Zr3Ge3N8 in No. 44, +1% strain applied along the [001] axis by PBE → maximum first-shell bond length around zirconium 2.298 Å, average strain perpendicular to the loading direction -0.268 %